[r2SCAN-D4//PBE0-D3(BJ)] the gas-phase reaction RhCp(C2H4)(CO) → RhCp(CO) + C2H4 (remark: not checked against measurements; the program warned about an electronic state; a ground state's spin is unsure): bond dissociation enthalpy, ΔH_298 = 211.4 kJ/mol
[ωB97M(2)//PBE0-D3(BJ)] gas-phase reaction HfCpEt3 → HfCpEt2 + Et (remark: not checked against measurements): bond dissociation enthalpy, ΔH_298 = 309.5 kJ/mol
[ωB97M-V//PBE0-D3(BJ)] gas-phase reaction TaCl2(OH)3 → TaCl(OH)3 + Cl: bond dissociation enthalpy, ΔH_298 = 412.8 kJ/mol, Δ_rG (298 K, 1 bar) = 369 kJ/mol, Δ_rG (500 K, 1 bar) = 337 kJ/mol, Δ_rG (700 K, 1 bar) = 306 kJ/mol
[r2SCAN-D4//PBE0-D3(BJ)] gas-phase reaction TiCpCl3 → TiCl3 + Cp (remark: not checked against measurements): bond dissociation enthalpy, ΔH_298 = 314.2 kJ/mol